First-principles data

HISS gives La on the Ca site (La(Ca)) in Ba3CaAu intermetallic (R-3m, no. 166) (site fraction 1/7) a density of states within about 0.4 eV of the Fermi energy of 1.106 states/eV per atom.
HSE06 gives As on the Si site (As(Si)) (4-fold site) in thorium ruthenium silicide (ThRuSi3) (I4mm, no. 107) (site fraction 1/15) a density of states within about 0.4 eV of the Fermi energy of 0.292 states/eV per atom.
r2SCAN-L predicts that a neutral missing Si atom (V(Si)) (9-fold site) in yttrium rhodium silicide (YRh6Si4) (P-6m2, no. 187) (simulation box of 33 atoms) has a density of states within about 0.4 eV of the Fermi energy of 0.484 states/eV per atom.
mBEEF gives Se on the S site (Se(S)) (site 1 of 4) in hafnium zirconium niobium sulfide (Hf2ZrNbS8) (P-3m1, no. 164) (site fraction 1/24) a density of states within about 0.4 eV of the Fermi energy of 0.212 states/eV per atom.
PBEsol gives lanthanum cobalt silicide (La2CoSi2) (C2/m, no. 12) a density of states within about 0.4 eV of the Fermi energy of 0.848 states/eV per atom.
r2SCAN predicts that a neutral missing Zr atom (V(Zr)) in ordered Hf0.5Zr0.5AuGe2 (P4mm, no. 99) (simulation box of 32 atoms) has a density of states within about 0.4 eV of the Fermi energy of 0.414 states/eV per atom.
BEEF-vdW predicts that a neutral missing Sn atom (V(Sn)) in Ni3InSn2 intermetallic (P6/mmm, no. 191) (simulation box of 36 atoms) has a density of states within about 0.4 eV of the Fermi energy of 0.506 states/eV per atom.
HSE06 gives Mo on the Nb site (Mo(Nb)) (site 3 of 3) in Ta7Nb5 intermetallic (Cmmm, no. 65) (site fraction 1/10) a density of states within about 0.4 eV of the Fermi energy of 1.087 states/eV per atom.